binary-encounter-Bethe (BEB) theory on G0W0 levels//ωB97X-D3(BJ) gives gaseous SiCl(OH)2 (name: chlorodihydroxosilicon) (remark: not checked against measurements) an electron-impact total ionization cross section (TICS) at 70 eV of 10.1 Å², an electron-impact total ionization cross section (TICS) at 100 eV of 9.91 Å², an electron-impact total ionization cross section (TICS) at 200 eV of 8.01 Å², an electron-impact total ionization cross section (TICS) at 500 eV of 4.77 Å² and an electron-impact total ionization cross section (TICS) at 1000 eV of 2.91 Å².
r²SCAN+rVV10 predicts that the etch step HCl(g) → Cl (on 1 W) + H (on 1 O) (HCl splitting its H-Cl bond, starting over W and O) on bare monoclinic WO3(001) (1.08 nm² cell) has a Bader charge on the reacting O atom in the transition state of -0.93 e.